Simulation summary

crystal & case & method & result \\
\hline
aqueous [Si(C$_2$H$_4$NO$_2$)$_2$(OH)$_2$] complex & octahedral, singlet, ligand bound by 2 amine N and 2 carboxyl O; ligand, in any protonation state: glycinate & ωB97M-V/SMD//B3LYP-D4 with no outer waters & min. Wiberg BO for Si–O(carboxyl) 0.46; largest silicon–carboxyl oxygen Wiberg bond order 0.47; Wiberg bond index between Si and the amine N of the ligand 0.44; Si–OH Wiberg bond index (min) 0.63; highest Wiberg bond index (WBI) between Si and a hydroxide ligand 0.64 \\
aqueous [Si(C3H2O4)(C3H3O4)(OH)(H2O)2] & octahedral, singlet, ligand bound by 3 carboxyl O, protonated at carboxyl O; ligand, in any protonation state: malonate & ωB97M-V/SMD//B3LYP-D4 with no outer waters & min. Wiberg BO for Si–O(carboxyl) 0.50; largest silicon–carboxyl oxygen Wiberg bond order 0.54; Si–hydroxido Wiberg BO 0.67; smallest WBI between Si and a coordinated water molecule 0.39; highest Wiberg bond index (WBI) between Si and a coordinated water molecule 0.43 \\